DFT results

Within optB88-vdW//r²SCAN+rVV10, bis(ethylcyclopentadienyl)ruthenium adsorbed on a full inhibitor layer of aniline (bound by aniline → aniline*; 3.3 per nm²) on amorphous HfO₂ with a surface F density of 6.7 nm⁻² (surface cell area 1.19 nm²) (remark: not checked against measurements; one patch of a glass that a learned potential made; the slab has a lower form) is found to have a non-dissociative adsorption energy (negative if bound) of -1.08 eV. The reaction Ru(tmm)(CO)3 → Ru(tmm)(CO)2* + CO* (Ru(tmm)(CO)3 = tricarbonyl(trimethylenemethane)ruthenium) at a full inhibitor layer of 1,3-dimethylimidazol-2-ylidene (bound by IMe → C5H7N2* + ½ H2; 3.4 per nm²) on TiN(100) (clean surface) (surface cell area 1.78 nm², p = 10 Pa) was studied in transition-state theory on optB88-vdW//r²SCAN+rVV10 (remark: not checked against measurements; a product has no bond to the surface, and might desorb; an unconfirmed saddle; its electronic state is in doubt; the product can fall back, so it assumes a further step that takes 1 s; with estimated vibrations), where its log10 of the net rate per site in s⁻¹ at 150 °C, ignoring competing reactions equals -9.4, its log10 of the net rate per site in s⁻¹ at 250 °C, ignoring competing reactions equals -10.2 and its log10 of the net rate per site in s⁻¹ at 350 °C, ignoring competing reactions equals -10.7. Within ωB97M-V//r²SCAN+rVV10, the reaction Co(CO)2* + H2 → Co(CO)(H2)* + CO on amorphous SiO2 with 4.1 OH per nm², carrying the product of O-H* + CoCp(CO)2 → O-Co(CO)2* + CpH (1.45 nm² cell) (remark: not checked against measurements; one patch of a glass that a learned potential made; the precursor's own reaction is doubtful; the slab has a lower form) is found to have an energy of the adsorbed products relative to the separated reactants of 0.67 eV, an energy of the separated products relative to the separated reactants of 0.91 eV and a byproduct desorption energy, E_des of 0.24 eV. The reaction MoO2(acac)2 → C10H13MoO6* + H* (by C-H scission; MoO2(acac)2 = bis(acetylacetonato)dioxomolybdenum) at a full inhibitor layer of bis(dimethylamino)dimethylsilane (bound by SiMe2(NMe2)2 → SiC4H12N* + C2H6N*; 1.3 per nm²), less one molecule per cell, on pristine W(110) (surface cell area 1.48 nm², p = 10 Pa) was studied in transition-state theory on r²SCAN+rVV10 (remark: not checked against measurements; assumes that the H is carried off; with estimated vibrations), where its log10 of the net rate per site in s⁻¹ at 150 °C, ignoring competing reactions equals 4.2, its log10 of the net rate per site in s⁻¹ at 250 °C, ignoring competing reactions equals 4.1 and its log10 of the net rate per site in s⁻¹ at 350 °C, ignoring competing reactions equals 4.1.